Computed values

| formula | case | functional | remark | transition level above valence band of amorphous Y2O3 (+1/-1) [eV] |
|---|---|---|---|---|
| H_i near the a-Y₂O₃/a-SiO₂ interface | 5.6 Å into the amorphous Y2O3 from interface 2, bonded to 1 O + 1 Y at charge +1, bonded to 4 Y at charge -2 | r2SCAN | one site in one model; its depth differs with its charge; the same calculation in HSE06 missed its lab check | 2.05 |